According to HSE06-D3(BJ)//r²SCAN+rVV10, the etch step (*O)3SiF + COF2(g) → (*O)2SiF2 + *OCOF (COF2 breaking the Si-O back bond) on α-cristobalite SiO2(101) with 4.9 F per nm² (1.63 nm² cell) (remark: r2SCAN+rVV10 missed its lab check on barriers) has an activation barrier (from the adsorbed state) of 2.15 eV, a transition-state energy (relative to the separated reactants) of 1.90 eV, a reverse barrier of 1.55 eV and an overall barrier (largest rise from any state to a later one) of 2.15 eV.